First-principles data

RbAg2AuSe2 (Pnnm)
functional: r2SCAN+rVV10
formation energy relative to the convex hull: 59 meV/atom
cohesive energy (E_coh): 3.17 eV per atom
mass density: 6.79 g cm⁻³
energy of formation including the spin-orbit interaction: -0.431 eV per atom